First-principles data

Within PET-MAD, on structures that it relaxed and DFT didn't, the (1 0 0) surface of MnCo5Al6 [Cmmm, no. 65] (remark: on (100), N next to Al and Mn, H to Co and Mn) is found to have an energy of NH3's fragments side by side by a learned potential, which relaxed the structures of -1.68 eV.